Computed values

compound, symmetry, case, functional, remark, result
bare (0001)-oriented ruthenium surface, -, "N atom (in C6H18HfN3; bonded to 2 C and Hf, and to Ru of the surface; one of 2 alike) of the adsorbed product of the step Hf(NMe2)4 → Hf(NMe2)3* + NMe2*, coverage 0.99 × 10¹⁴ cm⁻²", r2SCAN ΔSCF on r2SCAN+rVV10 geometries, not checked against measurements; the product may have lower forms, "N 1s core-level shift (CLS) referenced to N with 2 C and one Hf as neighbors in the free Hf(NMe2)4 molecule, with the adsorbate-free substrate's work function added 0.69 eV; initial-state component of the N 1s chemical shift with respect to N with one Hf and 2 C neighbours in tetrakis(dimethylamino)hafnium vapour, after addition of the pre-adsorption surface work function 2.96 eV; final-state (screening) part of the N 1s shift (relative to N bonded to 2 C and Hf in gaseous Hf(NMe2)4, after adding the adsorbate-free surface's work function) -2.27 eV"
clean (110)-oriented NiAl surface, -, "N atom (bonded to 2 C and Sn) of intact adsorbed Sn(NMe2)4, coverage 1.08 × 10¹⁴ cm⁻²", PBEsol ΔSCF on r2SCAN+rVV10 geometries, "not checked against measurements; partly dissociated, with a bond stretched by over 18%; the hole is probably overscreened in this small cell; a charge-transfer final state, so the main line may lie higher", N 1s binding energy shift with respect to N bound to 2 C and one Sn in gas-phase TDMASn after adding the work function of the adsorbate-free surface -0.50 eV
pristine α-Al2O3(0001), -, "N atom (in C2H6N; bonded to 2 C, and to Al of the surface) of the adsorbed product of the step SiMe3(NMe2) → SiMe3* + NMe2*, coverage 0.73 × 10¹⁴ cm⁻²", HSE06 ΔSCF on r2SCAN+rVV10 geometries, not checked against measurements; the product may have lower forms, binding-energy offset of the N 1s XPS peak from that of N bonded to 2 C and one Si in gas-phase N-(trimethylsilyl)dimethylamine -2.41 eV
β-Si3N4, -, "Ag(i), charge +1, atom: N with 3 Si at 1.76 to 1.77 Å and 1 Ag at 2.39 Å, 2.4 Å from the defect", HSE06 ΔSCF on r2SCAN geometries, such values missed their lab check, N 1s binding energy shift with respect to the corresponding site in the pristine bulk 0.82 eV; N 1s BE shift referenced to the mean over N sites in the pristine host 0.92 eV
bare Mo(110), -, "N atom (in C2H5N; bonded to 2 C, and to 2 Mo of the surface) of the adsorbed product of the step NMe2* → MeN=CH2* + H* (earlier: NMe2 is adsorbed alone), coverage 0.89 per nm²", RPBE ΔSCF on r2SCAN+rVV10 geometries, not checked against measurements; the product may have lower forms, "core-level N 1s binding-energy shift (relative to N bonded to H and 2 C in gaseous HNMe2, after adding the adsorbate-free surface's work function) -1.94 eV"
clean rutile-TiO2(110) slab, -, "N atom (in C6H18HfN3; bonded to 2 C and Hf; N-C 1.45 to 1.47 Å, N-Hf 2.07 Å) of the adsorbed product of the step Hf(NMe2)4 → Hf(NMe2)3* + NMe2*, coverage 0.87 × 10¹⁴ cm⁻²", r2SCAN ΔSCF on r2SCAN+rVV10 geometries, not checked against measurements; the product may have lower forms, "N 1s BE shift from N attached to 2 C and one Hf in TDMAHf vapor 0.61 eV; initial-state N 1s binding energy shift (vs. N bound to 2 C and Hf in gaseous TDMAH) 2.01 eV; part of the N 1s core-level shift arising from screening of the core hole, referenced to N bonded to 2 C and Hf in tetrakis(dimethylamino)hafnium vapor -1.40 eV"
α-SiO2(0001) (quartz) with 9.7 geminal Si–OH groups per nm², -, "N atom (in C8H25N4Zr; bonded to 2 C and Zr; one of 3 alike) of reacted Zr(NMe2)4 (turned into C8H25N4Zr (with H from the slab, on O)), coverage 0.70 × 10¹⁴ cm⁻²", HSE06 ΔSCF on r2SCAN+rVV10 geometries, not checked against measurements; other products may be lower, N 1s BE shift vs. N bonded to 2 C and Zr in TDMAZ vapor -0.24 eV
Si3N4 on polar GaN surfaces, -, "N atom (bonded to 1 H at 1.03 Å, 2 Si at 1.84 to 2.10 Å and 1 Ga at 2.03 Å; 3.4 Å from the defect's centre; 1.4 Å into the amorphous Si3N4 from the interface at the Ga face (0001) of GaN) at a Ga dangling bond (backed by three N) (charge -1; 0.5 Å into the GaN from the interface at the Ga face (0001) of GaN) in a stack", HSE06 ΔSCF, atoms' shifts narrowly missed their lab check; one small model of the interface; the defect has rebonded away from its first site; includes this model's interface dipole, N 1s BE shift (reference: mean line position inside defect-free GaN) 0.56 eV
"bare Si(100), with buckled dimers (p(2×2))", -, "N atom (bonded to 2 C and Ta; one of 3 alike) of intact adsorbed Ta(NMe2)5, coverage 0.85 per nm²", HSE06 ΔSCF on r2SCAN+rVV10 geometries, "not checked against measurements; partly dissociated, with a bond stretched by over 18%; at best metastable, as a reacted form is lower; less sure, as electrons probably drifted into a level that the hole pulls down", "core-level N 1s binding-energy shift (relative to N bonded to 2 C and Ta in gaseous Ta(NMe2)5, 1.45, 1.45 and 2.04 Å from its heavy neighbours) 2.10 eV"
α-GaN, -, "In(Ga), charge 0, atom: N with 3 Ga at 1.93 Å and 1 In at 2.11 Å, 2.1 Å from the defect", r2SCAN ΔSCF, such values missed their lab check, "E_B(N 1s) − E_B(N 1s, perfect crystal) -0.17 eV; initial-state N 1s binding-energy shift with respect to the pristine crystal -0.13 eV; final-state contribution to the N 1s core-level shift relative to the perfect crystal -0.04 eV"
surface-hydroxylated m-HfO2(-111) (2.3 OH_t and 2.3 OH_br per nm²), -, "N atom (bonded to 2 C and Si; one of 2 alike) of intact adsorbed SiH(NMe2)3, coverage 0.76 × 10¹⁴ cm⁻²", HSE06 ΔSCF on r2SCAN+rVV10 geometries, not checked against measurements, N 1s binding energy shift with respect to N bound to 2 C and one Si in gaseous tris(dimethylamino)silane 0.05 eV
amorphous InGaZnO4 with 6.9 OH groups/nm², -, "N atom (bonded to 2 C and Sn; accepting an H bond from O) of intact adsorbed Sn(NMe2)4, coverage 0.86 × 10¹⁴ cm⁻²", r2SCAN ΔSCF on r2SCAN+rVV10 geometries, "not checked against measurements; one small patch, and a learned potential made the glass; the surface is metastable, as it has a lower form; at best metastable, as a reacted form is lower", N 1s CLS w.r.t. N coordinated to 2 C and 1 Sn in a free Sn(NMe2)4 molecule 0.12 eV; initial-state N 1s CLS (ref.: N bonded to 2 C and Sn in gas-phase Sn(NMe2)4) 1.22 eV; final-state (screening) part of the N 1s shift (relative to N bonded to 2 C and Sn in gaseous Sn(NMe2)4) -1.10 eV
cubic BN, -, "(C(B)–O(N)) defect complex, charge 0, atom: N with 1 C at 1.46 Å and 3 B at 1.54 to 1.58 Å, 1.5 Å from the defect", HSE06 ΔSCF on r2SCAN geometries, such values missed their lab check, "E_B(N 1s) − E_B(N 1s, perfect crystal) 0.68 eV"
bare (111)-oriented aluminum surface, -, "N atom (in C6H18HfN3; bonded to 2 C and Hf; one of 2 alike) of the adsorbed product of the step Hf(NMe2)4 → Hf(NMe2)3* + NMe2*, coverage 0.91 × 10¹⁴ cm⁻²", PBEsol ΔSCF on r2SCAN+rVV10 geometries, not checked against measurements; the product may have lower forms; the hole is probably overscreened in this small cell, "N 1s core-level shift (CLS) referenced to N with 2 C and one Hf as neighbors in the free Hf(NMe2)4 molecule, with the adsorbate-free substrate's work function added -0.61 eV"
amorphous HfO2 between TiN(001) electrodes with 5.2 more O per nm², -, N atom (bonded to 5 Ti at 2.07 to 2.18 Å; 2.7 Å from the defect's centre; in the electrode's outer plane) at Ti on Hf's site (2.6 Å into the amorphous HfO2 from the electrode's outer plane) in a stack, r2SCAN ΔSCF, "atoms' shifts narrowly missed their lab check; one small model of the interface; the stack has a lower, rebuilt form", N 1s BE shift vs. the same atom without the defect -0.06 eV
hydroxylated (-111) surface of monoclinic ZrO2 with 4.5 bridging OH groups per nm², -, "N atom (in C9H17N2O3Zr; bonded to 2 C and Zr, and to Zr of the surface; one of 2 alike) of the adsorbed product of the step O-Zr(C5H5)(NMe2)2* + O3 → O-Zr(NMe2)2(C5H5O3)* (earlier: ZrCp(NMe2)3 binds at O-H and loses NMe2 as HNMe2), coverage 0.75 × 10¹⁴ cm⁻²", HSE06 ΔSCF on r2SCAN+rVV10 geometries, not checked against measurements; the product may have lower forms, N 1s BE shift vs. N bonded to 2 C and Zr in ZrCp(NMe2)3(g) -0.26 eV
pseudomorphic Al0.25Ga0.75N on GaN(0001), -, N atom (bonded to 3 Ga at 1.99 Å and 2 Al at 2.02 to 2.29 Å; 5.0 Å from the defect's centre; 4.0 Å into the Al0.25Ga0.75N from the interface at the N face (000-1) of GaN) at an N vacancy (charge +3; 0.9 Å into the GaN from the interface at the N face (000-1) of GaN) in a stack, PBEsol ΔSCF on HSE06 geometries, atoms' shifts narrowly missed their lab check; one small model of the interface; the alloy is an ordered stand-in, N 1s BE shift vs. the same atom without the defect 1.22 eV; initial-state contribution to the N 1s core-level shift relative to the same atom without the defect 1.34 eV; final-state contribution to the N 1s core-level shift relative to the same atom without the defect -0.12 eV
"Ge(100)-(2×1), with one H on each dimer atom", -, "N atom (in C6H18HfN3; bonded to 2 C and Hf; one of 3 alike) of the adsorbed product of the step Ge-H* + Hf(NMe2)4 → Ge-Hf(NMe2)3* + HNMe2, coverage 0.78 per nm²", r2SCAN ΔSCF on r2SCAN+rVV10 geometries, not checked against measurements; the product may have lower forms, "N 1s BE shift from N attached to 2 C and one Hf in TDMAHf vapor -0.02 eV; initial-state N 1s binding energy shift (vs. N bound to 2 C and Hf in gaseous TDMAH) 1.27 eV; part of the N 1s core-level shift arising from screening of the core hole, referenced to N bonded to 2 C and Hf in tetrakis(dimethylamino)hafnium vapor -1.29 eV"
(2×2) phase of fcc-site O on Ir(111) at 1/4 ML coverage, -, "N atom (in C5H4N; bonded to 2 C, and to Ir of the surface) of reacted pyridine (split into C5H4N (on Ir and O) and H (on Ir)), coverage 0.98 × 10¹⁴ cm⁻²", r2SCAN ΔSCF on r2SCAN+rVV10 geometries, not checked against measurements; other products may be lower, "core-level N 1s binding-energy shift (relative to N bonded to 2 C in gaseous pyridine, after adding the adsorbate-free surface's work function) -0.04 eV; initial-state part of the N 1s shift (relative to N bonded to 2 C in gaseous pyridine, after adding the adsorbate-free surface's work function) 2.85 eV; final-state (screening) part of the N 1s shift (relative to N bonded to 2 C in gaseous pyridine, after adding the adsorbate-free surface's work function) -2.89 eV"
MgO, "Fm-3m, No. 225", "(N(O)–V(O)) defect complex, charge -1, atom: N with 6 Mg at 2.05 to 2.06 Å, part of the defect", PBEsol ΔSCF on r2SCAN geometries, such values missed their lab check, N 1s XPS chemical shift vs. N on the O site (q = -1) 0.01 eV
Si3N4 on polar Al0.25Ga0.75N surfaces, -, N atom (bonded to 3 Si at 1.61 to 1.72 Å; 3.4 Å from the defect's centre; 5.6 Å into the amorphous Si3N4 from the interface at the N face (000-1) of Al0.25Ga0.75N) at an N vacancy (charge -1; 3.4 Å into the amorphous Si3N4 from the interface at the metal face (0001) of Al0.25Ga0.75N) in a stack, PBEsol ΔSCF on HSE06 geometries, atoms' shifts narrowly missed their lab check; one small model of the interface, N 1s BE shift vs. the same atom without the defect -0.83 eV; initial-state contribution to the N 1s core-level shift relative to the same atom without the defect -1.01 eV; final-state contribution to the N 1s core-level shift relative to the same atom without the defect 0.18 eV
4H-SiC, "P63mc, No. 186", "(Cl(C)–N(C)) defect complex, 4H polytype, charge +2, on the C site with 4 Si at 1.88 to 1.90 Å, atom: N with 3 Si at 1.75 to 1.78 Å, part of the defect", PBEsol ΔSCF on r2SCAN geometries, such values missed their lab check, N 1s XPS chemical shift vs. N on the C site (q = +1) -1.29 eV
clean (001) face of TiSi2 in the C54 structure, -, "N atom (bonded to 3 F, and to Ti of the surface) of intact adsorbed NF3, coverage 0.64 × 10¹⁴ cm⁻²", RPBE ΔSCF on r2SCAN+rVV10 geometries, "not checked against measurements; the thin slab distorts; the surface is metastable, as it has a lower form; at best metastable, as a reacted form is lower", "N 1s CLS relative to N coordinated to 3 F in an isolated NF3 molecule, with the pre-adsorption surface work function added -5.39 eV"
SiO2 on polar GaN surfaces, -, N atom (bonded to 4 Ga at 1.92 to 1.99 Å; 2.4 Å from the defect's centre; 6.0 Å into the GaN from the interface at the N face (000-1) of GaN) at interstitial H (charge -1; 4.6 Å into the GaN from the interface at the N face (000-1) of GaN) in a stack, HSE06 ΔSCF, atoms' shifts narrowly missed their lab check; one small model of the interface, N 1s BE shift (reference: mean line position inside defect-free GaN) -0.55 eV
wurtzite AlN, P63mc, "interstitial N next to interstitial N, charge -2, atom: N with 4 Al at 1.81 to 2.15 Å, 2.4 Å from the defect", HSE06 ΔSCF on r2SCAN geometries, such values missed their lab check, "E_B(N 1s) − E_B(N 1s, perfect crystal) -1.82 eV"
amorphous HfO2 layer between (001)-oriented TaN electrodes with an additional 4.8 oxygen atoms per square nanometre, -, N atom (bonded to 2 Ta at 1.98 to 2.04 Å and 1 Hf at 2.08 Å; 1.2 Å from the defect's centre; 1.5 Å into the amorphous HfO2 from the electrode's outer plane) at an O vacancy (2.0 Å into the amorphous HfO2 from the electrode's outer plane) in a stack, LAK ΔSCF on r2SCAN geometries, "atoms' shifts narrowly missed their lab check; one small model of the interface; the stack has a lower, rebuilt form; includes a wider rearrangement of the stack; atoms move off their sites; a lower structure may be missing", N 1s BE shift vs. the same atom without the defect -1.20 eV